Simulation summary

Ru(0001), with a quarter layer of O in hcp hollows (2×2), C atom (bonded to F and 2 C, and to Ru of the surface; one of 2 alike) of intact adsorbed hexafluorobutadiene, coverage 0.99 per nm² / r2SCAN ΔSCF on r2SCAN+rVV10 geometries (remark: not checked against measurements; at best metastable, as a reacted form is lower; a bond of the surface opens) / core-level C 1s binding-energy shift (relative to C bonded to 2 C and F in gaseous C4F6, after adding the adsorbate-free surface's work function): -2.92 eV / initial-state part of the C 1s shift (relative to C bonded to 2 C and F in gaseous C4F6, after adding the adsorbate-free surface's work function): 0.35 eV / final-state (screening) part of the C 1s shift (relative to C bonded to 2 C and F in gaseous C4F6, after adding the adsorbate-free surface's work function): -3.27 eV
an isolated pair of neutral B and Cu atoms, lowest electronic state found, classical scattering by the repulsive part of the potential, by centre-of-mass energy / scalar-relativistic ωB97M-V (remark: not checked against measurements) / σ_MT(E = 100 eV): 1.79 Å² / σ_MT(E = 300 eV): 1.02 Å² / σ_MT(E = 1000 eV): 0.457 Å² / σ_MT(E = 3000 eV): 0.184 Å²
arsenic-doped 3C-SiC (F-43m) with [As_C] = 4.5×10²⁰ cm⁻³ (0.926% of that sublattice), non-SOC calculation, ordered array of neutral impurities, host at its undoped r2SCAN lattice constants / LAK on r2SCAN geometries (remark: not checked against measurements) / energy shift on doping of the lowest component of the split conduction band minimum: -0.169 eV / Bloch spectral weight of the lowest-lying level of the split CB edge: 33 % / doping-induced shift of the second-lowest level of the split conduction band edge: -0.003 eV / spectral weight (split conduction band edge, 2nd-lowest level): 67 %
amorphous SiO₂ with 4.1 OH groups per square nanometer, reaction O-H* + O-MoCl4* → (O)2MoCl3* + HCl (later ligand exchange; following O-H* + MoCl5 → O-MoCl4* + HCl; the grafted Mo is bonded to one O and one OH of the surface), cell cross-section 1.45 nm² parallel to the surface / transition-state theory on RPBE//r2SCAN+rVV10 (remark: r2SCAN+rVV10 missed its lab check on barriers; a higher saddle may lie on the way; one patch of a glass that a learned potential made; the products lie above the transition state) / log10 of the rate coefficient for crossing the barrier, in s⁻¹, at 100 °C: 4.1 / log10 of the rate coefficient for crossing the barrier, in s⁻¹, at 200 °C: 5.8 / log10 of the rate coefficient for crossing the barrier, in s⁻¹, at 300 °C: 6.9 / log10 of the rate coefficient for crossing the barrier, in s⁻¹, at 400 °C: 7.7
non-crystalline In–Ga–Zn oxide with [In]:[Ga]:[Zn] = 3:1:2, O atom (bonded to 1 In, 1 Ga and 2 Zn; 3.91 Å from the defect) at an O vacancy (charge +2; the missing O was bonded to 2 In and 1 Zn; nearest metals Zn at 2.0 Å, In at 2.3 Å, In at 2.6 Å, Ga at 3.2 Å and Zn at 3.3 Å) / r2SCAN (remark: not checked against measurements; a learned potential made the glass; without the cell's charged background, about 0.2 eV higher per unit of positive charge; with the core hole its sign may differ) / O 1s binding energy shift in the initial-state approximation, relative to the O mean in the pristine film: 0.68 eV / change in the atom's initial-state O 1s binding energy on introducing the defect: 0.36 eV
gas-phase dissociation TeH(SMe)⁻ → TeH + SMe⁻ / ωB97M-V//ωB97X-D3(BJ) (remark: not checked against measurements) / ΔE_diss(0 K): 1.03 eV
the gas-phase dissociative electron attachment e⁻ + Mg(OH)(OiPr) → Mg(OH) + OiPr⁻ / ωB97M-V//ωB97X-D3(BJ) (remark: not checked against measurements) / thermochemical threshold at 0 K: 2.41 eV
the reaction IrF6* → IrF5* + F* on Ir(111) / rev-vdW-DF2 (remark: this method puts whole depositions too far uphill) / reaction energy E_rxn, non-interacting separate adsorbates: -0.72 eV
non-crystalline In–Ga–Zn oxide with [In]:[Ga]:[Zn] = 5:1:6, O atom (bonded to 1 In and 2 Zn; 3.18 Å from the defect) at interstitial H (charge +1; as a hydroxyl; nearest metals Zn at 2.5 Å, In at 2.6 Å, In at 2.7 Å, In at 3.1 Å and Ga at 3.2 Å) / LAK on r2SCAN geometries (remark: such values missed their lab check; a learned potential made the glass) / C_Q(¹⁷O): 4.00 MHz
HF on chlorinated m-HfO₂(1̄11) with 2.3 on-top and 6.9 bridge-bonded Cl per nm², molecular adsorption, coverage 0.76 nm⁻² / r2SCAN+rVV10 (remark: not checked against measurements; at best metastable, as a reacted form is lower in r2SCAN+rVV10) / electronic adsorption energy ΔE_ads, exothermic negative: -0.38 eV
bcc Ta, Cd_Ta / PBEsol (remark: this method missed its lab check) / defect relaxation volume: 1.6 Å³ / formation energy sensitivity to equibiaxial tensile strain in the (110) plane, ∂E_form/∂ε: -20 meV/% / ∂E_form/∂ε for [100] uniaxial loading with free lateral relaxation, tensile strain positive: -5 meV/%
InGaZnO₄ (amorphous), Ga atom (bonded to 5 O; 3.10 Å from the defect) at interstitial H (charge +1; as a hydroxyl; nearest metals Zn at 2.3 Å, Zn at 2.3 Å, Zn at 2.5 Å, In at 2.6 Å and Ga at 2.9 Å) / r2SCAN (remark: not checked against measurements; a learned potential made the glass; without the cell's charged background, about 0.2 eV higher per unit of positive charge; with the core hole its sign may differ) / Ga 1s binding energy shift in the initial-state approximation, relative to the Ga mean in the pristine film: 0.41 eV / change in the atom's initial-state Ga 1s binding energy on introducing the defect: 0.08 eV
monoclinic (P21/c) ZrO₂ where Y and Ga occupy 3.12% and 3.12% of the cation sites and compensating vacancies occupy 1.56% of the O sites, stress-free, Zr₃₀YGaO₆₃ SQS supercell, one configuration / r2SCAN (remark: not checked against measurements) / mean electronic dielectric constant: 4.77
Zr₇As₄ (space group C2/m, No. 12), r2SCAN-optimized geometry with lattice parameters b < c < a / LAK + Boltzmann transport with a constant mean free path (remark: the same calculation in r2SCAN missed its lab check; so anisotropic that a polycrystal's value can lie far from the mean) / apparent carrier concentration from the magnitude of the mean Hall coefficient at 295 K: 3.36 ×10²² cm⁻³ / Hall-effect mobility at 295 K per nm of carrier mean free path: 0.640 cm2/V·s
In₂O₃ (amorphous), O atom (bonded to 4 In; 2.53 Å from the defect) at interstitial H (charge +1; as a hydroxyl; nearest metals In at 2.7 Å, In at 2.7 Å, In at 2.7 Å, In at 2.8 Å and In at 2.9 Å) / LAK on r2SCAN geometries (remark: such values missed their lab check; a learned potential made the glass) / C_Q(¹⁷O): 2.04 MHz
the gas-phase reaction As(NMe2)3 + H2O → As(NMe2)2(OH) + HNMe2 / transition-state theory on PBE0-D3(BJ) (remark: not checked against measurements; the barrier from the reactants' complex may be much higher) / log10(k_obs/s⁻¹) under pseudo-first-order conditions, 100 Pa co-reactant, 200 °C: -5.5 / log10(k_obs/s⁻¹) under pseudo-first-order conditions, 100 Pa co-reactant, 300 °C: -4.2 / log10(k_obs/s⁻¹) under pseudo-first-order conditions, 100 Pa co-reactant, 400 °C: -3.2
the aqueous cleavage of the Ge-H bond of GeH(GeH3)2-H (a cluster model of germanium) by water (helped by F⁻), 3 further explicit waters, etchant at 1 mol/L, direct path with no adduct / ωB97M-V/SMD//B3LYP-D4 (remark: this method missed its lab check; ωB97M-V's barriers for Ge and SiGe are far above those from measured etch rates) / ΔE‡_elec(gas) contribution to ΔG‡ (25 °C): 81.6 kJ mol⁻¹ / continuum solvation contribution to ΔG‡ at 25 °C: 36.4 kJ mol⁻¹ / ΔZPE term of the free-energy barrier ΔG‡ at 25 °C: -9.7 kJ mol⁻¹ / thermal enthalpy correction to ΔG‡ (excluding ZPE) at 25 °C: 0.9 kJ mol⁻¹ / entropy term (-TΔS) of the free energy barrier at 25 °C: 51.5 kJ mol⁻¹
CNH(a) → CN(a) + H(a) on TiN(100)-N/Ti / harmonic transition-state theory on r2SCAN+rVV10//rev-vdW-DF2 (remark: the same calculation in rev-vdW-DF2 missed its lab check on barriers) / log10 of the forward rate coefficient in s⁻¹ at 200 °C: 8.7 / log10 of the forward rate coefficient in s⁻¹ at 300 °C: 9.8 / log10 of the forward rate coefficient in s⁻¹ at 400 °C: 10.7 / log10(k_rev/s⁻¹) at 300 °C, per site at unit coverages: 3.3
gas-phase reaction Al(EtCp)(CH3)2 → Al(CH3)3 + cyclo[C(CH2)CHCHCHCH] / transition-state theory on CCSD(T)//PBE0-D3(BJ) with Lindemann falloff (remark: the same calculation in ωB97M-V missed its lab check on main-group rates; a bond opens before this saddle, over an unknown barrier) / decadic logarithm of the maximum rate coefficient in s⁻¹ at 300 °C in 100 Pa of N₂: -4.9
SiH₃Cl* decomposition to SiH₃* + Cl* on the Si termination of C49-TiSi₂(021) in the a < c < b cell setting / optB88-vdW//rev-vdW-DF2 (remark: not checked against measurements) / reaction energy E_rxn, non-interacting separate adsorbates: -1.24 eV
the aqueous oxidation of the Ge-Si bond of GeH(SiH3)2-SiH3 (a cluster model of SiGe) by peracetic acid, 3 further explicit waters, etchant at 1 mol/L, one-step oxidation / PBE0-D3(BJ)/SMD//B3LYP-D4 (remark: this method missed its lab check; ωB97M-V's barriers for Ge and SiGe are far above those from measured etch rates) / largest free energy barrier at 25 °C measured from the reactants or any preceding minimum: 99.7 kJ mol⁻¹ / log10 of the Eyring rate constant per bond (s⁻¹) at 25 °C and 1 M etchant: -4.7
Ni adatom on the Al-terminated (111) surface of CsCl-type NiAl, most stable bulk-truncated termination / r2SCAN (remark: this method missed its lab check on pure metals' adatoms; this ideal face wouldn't be stable in equilibrium) / migration energy: 1.54 eV
reaction Sc(CH3C(O)CHC(CH2)O)(acac)2* → Sc(acac)2* + CH3C(O)CHC(CH2)O* on Al/Sc-terminated Al3Sc(111), acac: acetylacetonate / r2SCAN+rVV10//rev-vdW-DF2 (remark: the same calculation in rev-vdW-DF2 missed its lab check) / forward barrier E_a,fwd, referenced to the adsorbed reactant: 0.87 eV
Hf(HI)N adsorbed on the Hf/N-terminated HfN(100) surface / RPBE//rev-vdW-DF2 (remark: the same calculation in rev-vdW-DF2 missed its lab check; the program warned about an electronic state; some starts fell apart, so it may be short-lived) / E_f (vs. Hf(s), HI(g), NH₃(g), H₂(g)): 0.45 eV
Mo interstitial in a-TiSi, largest-void insertion with ionic relaxation, mean of the per-site values / r2SCAN (remark: this method missed its lab check; a learned potential made the glass; other atoms move most in some hops; some hops end in hardly any well; single hops understate the barrier to diffusion) / activation energy of the lowest-barrier elementary jump: 1.60 eV / solution energy at the transition state of the lowest-barrier hop (bulk Mo reference): 1.63 eV
non-crystalline In–Ga–Zn oxide with [In]:[Ga]:[Zn] = 4:2:3, In atom (with a share of the trapped electrons; neighbours O at 2.10, 2.18, 2.21 and 2.22 Å; nearest metal Ga at 2.91 Å; 4.66 Å from the defect) at interstitial H (charge -1; as a hydroxyl; nearest metals Ga at 2.4 Å, Zn at 2.5 Å, Ga at 2.8 Å, Ga at 2.9 Å and In at 3.0 Å) / LAK on r2SCAN geometries (remark: such values missed their lab check, which had only other elements; a learned potential made the glass; it may ionize in a larger cell; metals trap two of the electrons, and in HSE06 such forms are almost never as stable as charge +1; includes a lasting rearrangement of the glass; the sign means little, as η is near 1) / ¹¹⁵In quadrupolar coupling constant C_Q: -302 MHz / electric field gradient asymmetry parameter: 0.97
MoSe₂ (4 ML, layer sequence AbA BcB AbA BcB), anions in capital letters, lowest plane first, gate-doped equally from both sides, carrier distribution at 300 K, atoms not allowed to move, steps give the vacuum over the slab relative to that under it, both extrapolated to the plane equidistant from the topmost and bottommost atoms / rev-vdW-DF2 with spin-orbit coupling (remark: the same calculation in r2SCAN+rVV10 missed its lab check) / potential jump when doped with 3×10¹³ e⁻/cm²: -37.2 mV
N₂ molecule at an interstitial site in amorphous InGaZnO with an In:Ga:Zn ratio of 3:2:1, vs. gas-phase N₂, Fermi level set to the CB edge, site by a void, relaxed structure for q = 0: N₂ molecule, zero metal coordination on each N / DD-PBE0 (remark: a learned potential made the glass; not checked against measurements; without dispersion; one site in one model) / formation energy in charge state 0: 0.61 eV
zinc-blende BAs, Mg_B, charge state -1, free-carrier scattering neglected, defect concentration 1 × 10²⁰ cm⁻³ / PBEsol (partly with r2SCAN force constants) + T-matrix and Boltzmann transport (remark: the same calculation in r2SCAN missed its lab check on dopants that give free carriers) / relative decrease in lattice thermal conductivity κ_L at 300 K: 90 % / added lattice thermal resistivity Δ(1/κ_L) at 300 K: 7.1 m K/kW
gas-phase reaction MoOF4 + Si(CH3)(OSiH3)3 → MoO(CH3)F3 + SiF(OSiH3)3, second reactant: a molecular model of a methyl; surface modeled: a low-k organosilicate / ωB97M-V//ωB97X-D3(BJ) (ωB97X-V for some structures) (remark: not checked against measurements; another of the model's groups binds in the highest saddle, which may lie too low) / ΔH‡ (298 K, singlet path, vs. separated reactants): 146.3 kJ mol⁻¹
decomposition of adsorbed CH₃NH to adsorbed CH₃ and adsorbed NH on the Mo(321) surface / r2SCAN+rVV10//rev-vdW-DF2 (remark: not checked against measurements) / reaction energy E_rxn, non-interacting separate adsorbates: -1.09 eV
an O vacancy near the interface of SiO2 on Si(110), 3.5 Å into the amorphous SiO2 from interface 1, at a site bonded to 2 Si / r2SCAN (remark: one site in one model; one charge is only metastable; not converged with the cell's size; the same calculation in HSE06 missed its lab check) / +2/+1 trap level above the silicon valence band edge: -0.97 eV / +2/0 trap level above the silicon valence band edge: -1.45 eV